Computed values

Compound & Case & Method & Remark & Quadrupole coupling C_Q of ¹¹⁵In [MHz] & Field-gradient asymmetry η \\
\hline
amorphous InGaZnO4 (cooled at 3 K/ps) & In atom (neighbours O at 2.09, 2.11, 2.11, 2.16 and 2.39 Å; nearest metal Zn at 3.13 Å; 3.92 Å from the defect) at interstitial H (charge +1; as a hydroxyl; nearest metals Zn at 2.3 Å, Ga at 2.4 Å, Zn at 2.4 Å, In at 2.6 Å and Zn at 2.7 Å) & HSE06 on r²SCAN geometries & such values missed their lab check, which had only other elements; a learned potential made the glass; the sign means little, as η is near 1 & 261 & 0.99 \\